## reaction Ru(dmpd)* + H* → Ru* + Hdmpd* on Ru(10-11), Hdmpd: 2,4-dimethyl-1,3-pentadiene, dmpd: 2,4-dimethylpentadienyl
rev-vdW-DF2 results
remark: this method puts whole depositions too far uphill
reaction energy (each species adsorbed separately): 0.52 eV

## amorphous Al₂O₃ with 7.2 OH/nm², reaction O-[C4H11Si]* + MoCl5 → O-MoCl4* + [C4H11Si]Cl at a full inhibitor layer of butylsilane (bound by SiH3(nBu) + H* → SiC4H11* + H2; 2.7 per nm²), 1.11 nm² cell
optB88-vdW//r2SCAN+rVV10 results
remark: not checked against measurements; one patch of a glass that a learned potential made; the separated products may be too high; the slab has a lower form
reaction energy (from the separated reactants to the separated products): -0.20 eV

## otherwise H-passivated 4H-SiC(0001) surface with bilayer-high steps, reaction BH2* → BH* + H* (decomposition of an adsorbed fragment; the group's H moves to a surface C atom that is two bonds from its site) at two neighbouring atoms of a step's edge (C-BH2 and bare C), 2.62 nm² cell
ωB97M-V//r2SCAN+rVV10 with a CCSD(T) cluster correction results
remark: not checked against measurements; other bonds change too
reaction energy: -0.63 eV

## the reaction H2O* + Cl* → HCl* + OH* on Si-terminated MnP-type RhSi(011) (axes b < a < c)
rev-vdW-DF2 results
remark: not checked against measurements
reaction energy (each species adsorbed separately): 0.45 eV

## glassy AlN, reaction Al-N + NH3 → Al-NH2 + H-N of one molecule with one Al-N bond, at one 2.06 Å bond picked for a low transition state, with the attacked Al bonded to 5 N, and the leaving N to 4 Al at angles of 99°, 116° and 137° to the bond
PBE0-D3(BJ) on r2SCAN+rVV10 geometries results
remark: the same calculation in r2SCAN+rVV10 missed its lab check on reaction energies; a learned potential made the glass; other bonds change too; the search is unsure in glasses with a metal
reaction energy (from the free gas and the empty glass, negative if favourable): -0.01 eV

## the reaction cyclo[CCHCHCHCH]* → CHCHCHCHC* on Rh(111)
r2SCAN+rVV10//rev-vdW-DF2 results
remark: not checked against measurements; the slab's lower magnetic state isn't used
reaction energy (each species adsorbed separately): -0.67 eV

## α-cristobalite SiO₂(101) at a single-silanol coverage of 4.9 groups/nm², etch step (*O)HfF3 + HF(g) + H2O(g) → *OH + HfF4(g) + H2O(g) (HF breaking the last Hf-O back bond, with H2O as the proton's relay; once the site has reacted with 2 HF; Hf in place of the reacting Si atom; the site also has a dative bond to *OH), 1.63 nm² cell
HSE06-D3(BJ)//r2SCAN+rVV10 results
remark: not checked against measurements; the reference surface relaxed to a lower form
reaction energy (from the separated reactants to the separated products): 0.92 eV
reaction energy (from the separated reactants to the separated products, at the best site found): 0.85 eV
reaction energy (from the separated reactants to the adsorbed products, before desorption): -1.14 eV
desorption energy of both gaseous products: 2.07 eV

## clean W(110), reaction Si2Cl6 → Si(SiCl3)Cl2* + Cl* at a full inhibitor layer of aniline (bound by aniline → C6H6N* + ½ H2; 2.0 per nm²), less one molecule per cell,, 1.48 nm² cell
rev-vdW-DF2//r2SCAN+rVV10 results
remark: not checked against measurements; other bonds change too
reaction energy (from the separated reactants to the adsorbed products): -4.02 eV

## amorphous Si3N4 with 4.3 NH2 and 4.3 NH per nm², etch step (*N)3SiF + HF(g) + NH3(g) → (*N)2SiF2 + *NH + NH3(g) (HF breaking the Si-N back bond, with NH3 as the proton's relay), at the Si that starts bonded to F at 1.60, N at 1.73, N at 1.76 and N at 1.78 Å, whose 1.73 Å bond breaks, 1.16 nm² cell
r2SCAN+rVV10 results
remark: not checked against measurements; its edge-sharing tetrahedra may be unusually reactive; one patch of a glass that a learned potential made; one site of one small amorphous model; other bonds change too; the surface is metastable, as it has a lower form
reaction energy (from the separated reactants to the separated products): -0.40 eV
reaction energy (from the separated reactants to the adsorbed products, before desorption): -0.87 eV

## bare Cu(111), reaction [C4H9S]* + SiH2I2 → I* + [C4H9S]SiH2I* at a full inhibitor layer of butanethiol (bound by BuSH → C4H9S* + ½ H2; 6.1 per nm²), 1.48 nm² cell
optB88-vdW//r2SCAN+rVV10 results
remark: not checked against measurements; a product has no bond to the surface, and might desorb
reaction energy (from the separated reactants to the adsorbed products): 0.25 eV

## (2×1) Si(100) with H on every dimer atom, one each, etch step (*Ge)2(*SiH)SiH + H(g) → (*Ge)2SiH2 + *SiH• (H• breaking the Si-Si dimer bond; Ge in place of two of the site's Si neighbours), 1.18 nm² cell
rev-vdW-DF2//r2SCAN+rVV10 results
remark: not checked against measurements
reaction energy (from the separated reactants to the product): -1.36 eV

## elementary step Al(CH₃CH(CH₂)CH₃)I2* → I* + Al(CH₃CH(CH₂)CH₃)I* on the Al termination of Al₃Ti(110)
rev-vdW-DF2 results
remark: this method puts whole depositions too far uphill; an adsorbate has partly split
reaction energy (each species adsorbed separately): 0.03 eV

## SiCl₃F* ⟶ SiCl₂F* + Cl* at the Ni-terminated (100) facet of δ-phase Ni₂Si (lattice constants b < a < c)
RPBE//rev-vdW-DF2 results
remark: not checked against measurements
reaction energy (each species adsorbed separately): -0.97 eV

## bare C54-TiSi2(001), reaction EtOH → C2H5O* + H* (by C-H scission, with further changes of bonds; EtOH = ethanol), 1.57 nm² cell
RPBE//r2SCAN+rVV10 results
remark: not checked against measurements; other bonds change too; the slab has a lower form
reaction energy (from the separated reactants to the adsorbed products): 0.82 eV

## otherwise clean Si(001)-2×1, with one Ge atom just under the site, reaction BH2* → BH* + H* (decomposition of an adsorbed fragment; the group's H moves to a surface Si atom that is three or more bonds from its site, and its B atom bonds to a surface Si atom that is two bonds from its site) at the two atoms of one dimer (Si-BH2 and Si-H), 2.36 nm² cell
rev-vdW-DF2//r2SCAN+rVV10 results
remark: not checked against measurements; the surface rearranged as it relaxed
reaction energy (to the product, at the best site found): -0.65 eV

## hydroxylated monoclinic HfO2(-111), with 2.3 terminal OH and 2.3 bridging OH per nm², reaction O-H* + (O)2Hf(NEtMe)2* → (O)3Hf(NEtMe)* + HNEtMe (later ligand exchange; following O-H* + Hf(NEtMe)4 → O-Hf(NEtMe)3* + HNEtMe and then O-H* + O-Hf(NEtMe)3* → (O)2Hf(NEtMe)2* + HNEtMe; the grafted Hf is bonded to three O of the surface), 1.31 nm² cell
r2SCAN+rVV10 results
remark: not checked against measurements
reaction energy (to the separated products): 2.48 eV
reaction energy (to the separated products, at the best site found): 1.68 eV
reaction energy (to the adsorbed products, before desorption): 0.71 eV
desorption energy of the gaseous product: 1.77 eV

## surface step Ti(NH)(ads) → Ti(ads) + NH(ads) on TiN(100) with mixed N/Ti termination
r2SCAN+rVV10//rev-vdW-DF2 results
remark: this method puts whole depositions too far uphill
reaction energy (each species adsorbed separately): 2.11 eV

## decomposition of surface-bound CH₃NC(CH₃)NCH₂ to CH₃NC(CH₃)NCH* and H* on Ru/Si-terminated CsCl-type RuSi (110)
r2SCAN+rVV10//rev-vdW-DF2 results
remark: not checked against measurements
reaction energy (each species adsorbed separately): 0.39 eV

## clean Mo(110), reaction Mo(PhEt)2 → Mo(PhEt)* + PhEt* (Mo(PhEt)2 = bis(ethylbenzene)molybdenum) at a full inhibitor layer of ethanol (bound by EtOH → C2H5O* + ½ H2; 5.9 per nm²), 1.54 nm² cell
optB88-vdW//r2SCAN+rVV10 results
remark: not checked against measurements; the inhibitors move aside, over an unknown barrier
reaction energy (from the separated reactants to the adsorbed products): -0.21 eV

## amorphous SrTiO3, reaction Sr-O + H2O → Sr-OH + H-O of one molecule with one Sr-O bond, mean over 3 typical bonds
PBE0-D3(BJ) on r2SCAN+rVV10 geometries results
remark: the same calculation in r2SCAN+rVV10 missed its lab check on reaction energies; a learned potential made the glass; the search is unsure in glasses with a metal; at some sites the attacked bond doesn't fully break
reaction energy (from the free gas and the empty glass, negative if favourable): -0.09 eV

## CHC* → C2* + H* on the Mo/N-terminated β-Mo₂N(001) surface
rev-vdW-DF2 results
remark: not checked against measurements
reaction energy (each species adsorbed separately): 0.12 eV

## reaction Ta(CH3C(CH2)(CH3)N)(N(CH3)2)3* → Ta(N(CH3)2)3* + CH3C(CH2)(CH3)N* on Al-terminated Al3Ta(110)
RPBE//rev-vdW-DF2 results
remark: this method puts whole depositions too far uphill
reaction energy (each species adsorbed separately): 0.43 eV

## Cu₂O(100) with 5.6×10¹⁴ cm⁻² bridging OH (copper native oxide model), reaction Mo(C6H6)2 → Mo(C6H6)* + C6H6, 1.43 nm² cell
HSE06-D3(BJ)//r2SCAN+rVV10 results
remark: not checked against measurements; a structure isn't fully relaxed; its electronic state is in doubt
reaction energy (from the separated reactants to the separated products): 0.61 eV

## phosphosilicate glass (PSG) with P:Si = 1:8 (Si₃₂P₄O₇₄ model), reaction P-O + H2O → P-OH + H-O of one molecule with one P-O bond, at one 1.59 Å bond picked as typical, with the attacked P bonded to 4 O, and the leaving O to 2 P at an angle of 133° to the bond
r2SCAN+rVV10 results
remark: this method missed its lab check on reaction energies; the glass is a bond-switching model
reaction energy (from the free gas and the empty glass, negative if favourable): -0.21 eV